Computed values

With DFT-PBEsol, we obtain for SiGe<sub>2</sub> in No. 156 a density of 4.407 g/cm³, a mean distance to the nearest neighbour of 2.403 Å, a lattice constant a of 3.949 Å, a lattice constant c of 19.34 Å and a mean distance from the Si site to its 4 nearest neighbours of 2.397 Å.
Calculations on TaSi<sub>3</sub>C<sub>2</sub>Ge<sub>2</sub> in No. 156 with DFT-PBEsol yield a density of 5.806 g/cm³, a mean distance to the nearest neighbour of 2.039 Å, a lattice constant a of 3.368 Å, a lattice constant c of 12.65 Å and a mean distance from the Ta site to its 3 nearest neighbours of 2.108 Å.
With rVV10, we obtain for TiCrO2Br2 in Pmm2 a density of 4.399 g/cm³, a mean distance to the nearest neighbour of 2.182 Å, a lattice constant a of 3.409 Å, a lattice constant b of 3.878 Å, a lattice constant c of 8.330 Å and a mean distance from the Br site to its 2 nearest neighbours of 2.549 Å.
Calculations on tetrataenite (NiFe) with DFT-PBE yield a density of 8.421 g/cm³, a mean distance to the nearest neighbour of 2.512 Å, a lattice constant a of 2.512 Å, a lattice constant c of 3.580 Å and a shortest distance from Ni to another atom of 2.512 Å. As measured, it has a = 2.533, c = 3.582 Å (tetrataenite, X-ray diffraction). As measured, NiFe (tetrataenite, P4/mmm) has a density of 8.28 g/cm³.
With DFT-PBEsol, we obtain for Sb in No. 65 a density of 7.040 g/cm³, a mean distance to the nearest neighbour of 3.042 Å, a lattice constant a of 4.325 Å, a lattice constant b of 4.367 Å, a lattice constant c of 3.042 Å and a shortest distance from Sb to another atom of 3.042 Å. As measured, Sb (alpha (grey), rhombohedral, R-3m) has a density of 6.68 g/cm³ (298 K).
Calculations on ordered Hf<sub>0.75</sub>Ti<sub>0.25</sub>Se<sub>2</sub> in No. 115 with DFT-PBE yield a density of 7.196 g/cm³, a mean distance to the nearest neighbour of 2.654 Å, a lattice constant a of 4.580 Å, a lattice constant c of 13.37 Å and a mean distance from the Se site to its 2 nearest neighbours of 2.654 Å.
Calculations on MgCd<sub>2</sub>CoO<sub>4</sub> in No. 156 with DFT-PBE (remark: not the ground state) yield a density of 5.385 g/cm³, a mean distance to the nearest neighbour of 2.032 Å, a lattice constant a of 3.412 Å, a lattice constant c of 11.38 Å and a mean distance from the Co site to its 4 nearest neighbours of 2.015 Å.
Calculations on HfMoO4F2 in Pmmm with DFT-PBE yield a density of 4.939 g/cm³, a mean distance to the nearest neighbour of 1.927 Å, a lattice constant a of 3.896 Å, a lattice constant b of 4.121 Å, a lattice constant c of 7.881 Å and a mean distance from the Hf site to its 6 nearest neighbours of 2.044 Å.
With DFT-PBE, we obtain for ordered Ga<sub>0.5</sub>Al<sub>0.5</sub>Bi in No. 115 a density of 6.385 g/cm³, a mean distance to the nearest neighbour of 2.789 Å, a lattice constant a of 4.566 Å, a lattice constant c of 6.420 Å and a mean distance from the Bi site to its 4 nearest neighbours of 2.791 Å.
Calculations on BaCaPd<sub>4</sub>P<sub>4</sub> in No. 139 with DFT (r2SCAN) yield a density of 6.664 g/cm³, a mean distance to the nearest neighbour of 2.577 Å, a lattice constant a of 5.984 Å, a lattice constant c of 10.12 Å and a mean distance from the P site to its 6 nearest neighbours of 2.524 Å.
Calculations on HfW in No. 221 (+2.4% equibiaxial strain in (110)) with DFT-PBEsol yield a density of 16.51 g/cm³, a mean distance to the nearest neighbour of 2.824 Å, a shortest distance from Hf to its first shell of neighbours of 2.824 Å, a longest distance from Hf to its first shell of neighbours of 2.921 Å and a strain normal to the (110) plane of -2.777 %.
With DFT-PBE, we obtain for ordered Hf<sub>0.25</sub>Zr<sub>0.75</sub>O<sub>2</sub> in No. 47 a density of 6.168 g/cm³ and a mean distance to the nearest neighbour of 2.112 Å.
With DFT-PBEsol, we obtain for Mg<sub>2</sub>SnSiO<sub>6</sub> in No. 146 a density of 4.821 g/cm³, a mean distance to the nearest neighbour of 1.886 Å, a lattice constant a of 5.046 Å, a lattice constant c of 13.66 Å and a mean distance from the Si site to its 6 nearest neighbours of 1.830 Å.
With DFT-PBEsol, we obtain for SnGeSi2P4 in I-4 a density of 3.967 g/cm³, a mean distance to the nearest neighbour of 2.353 Å, a lattice constant a of 6.319 Å, a lattice constant c of 7.786 Å and a mean distance from the Sn site to its 4 nearest neighbours of 2.745 Å.
With DFT-PBEsol, we obtain for zinc-blende SiGe in F-43m a density of 3.936 g/cm³, a mean distance to the nearest neighbour of 2.399 Å, a lattice constant a of 5.539 Å and a mean distance from the Si site to its 4 nearest neighbours of 2.399 Å.
With DFT-PBE, we obtain for NiRh2Sn in Fm-3m a density of 10.70 g/cm³, a mean distance to the nearest neighbour of 2.683 Å, a lattice constant a of 6.196 Å and a mean distance from the Ni site to its 8 nearest neighbours of 2.683 Å. Experimentally, it has a = 6.136 Å (L2_1 Heusler, 293 K).